compound; case; functional; remark; quadrupole coupling C_Q of ¹⁷O [MHz]
amorphous mixed oxide of indium, gallium and zinc in the atomic proportions 1:3:2; O atom (bonded to 2 Ga and 1 Zn at 1.85 to 1.94 Å), defect-free, quenched sample 8; HSE06 on r²SCAN geometries; "such values missed their lab check; a learned potential made the glass"; 3.00